{"formula": "polar orthorhombic (Pca21) HfO2 with La on 12.5% of the cation sites, Ge on 6.25% of the cation sites and compensating vacancies on 3.12% of the O sites", "case": "stress-free, one quasi-random Hf26La4Ge2O62 cell", "xc": "DFT-HSE06", "remark": "not checked against measurements; the polar phase is strongly distorted", "calculated band-gap energy (counting any defect levels) [eV]": 5.40}
{"formula": "gas-phase EI fragmentation TaH4 + e⁻ → [TaH3]⁺ + H + 2e⁻", "xc": "PBE0-D3(BJ)//ωB97X-D3(BJ)", "remark": "not checked against measurements", "thermodynamic energy threshold E_thr at 0 K [eV]": 10.71}
{"formula": "COH on Si-terminated TaSi2(10-12)", "xc": "RPBE//rev-vdW-DF2", "remark": "the same calculation in rev-vdW-DF2 missed its lab check", "formation energy relative to CH4(g), H2O(g) and H2(g) [eV]": 2.39}
{"formula": "HfO2", "sg": "Pca21", "case": "Al on Hf's site, charge +1, spin 1, about C1 symmetry, nucleus: Al with 6 O at 1.92 to 2.02 Å, part of the defect, 1.96 Å from the atom with the most spin", "xc": "r2SCAN on HSE06 geometries", "remark": "a lower, rearranged state exists; the electron may be partly the host's own", "²⁷Al quadrupolar coupling constant [MHz]": 5.91, "Voronoi spin population of the atom [electrons]": -0.015}